Computed values

| crystal | case | method | remark | O 1s core-electron binding energy (CEBE) from the adsorbate-free substrate's vacuum level on a scale anchored to one measured line [eV] | O 1s chemical shift referenced to the substrate's own O 1s line [eV] | O 1s CLS in the initial-state approximation, relative to the substrate peak [eV] | ΔBE_final(O 1s) vs. substrate peak [eV] |
|---|---|---|---|---|---|---|---|
| amorphous SiO2 with 4.1 F per nm² | O atom (in C2H4O; bonded to C, and to Si of the surface) of reacted MeCHO (inserted into a surface Si-O bond), coverage 0.69 per nm² | r2SCAN ΔSCF on r2SCAN+rVV10 geometries | its lab check passed, but had no case like this; one small patch, and a learned potential made the glass; the surface is metastable, as it has a lower form; other products may be lower | 538.46 | -0.34 | -0.18 | -0.16 |